At the r²SCAN shifted to the HSE06 gap level, BaZrO3 (R-3c, No. 167) shows a refractive index at long wavelengths of 2.04, an electronic permittivity of 4.16, a refractive index at 589 nm of 2.08, a Abbe number of 36, an onset of direct absorption at 1 per μm of 4.96 eV and a calculated onset above band gap of 0.26 eV. Experimentally, BaZrO3 (Pm-3m) has an electronic permittivity of 4.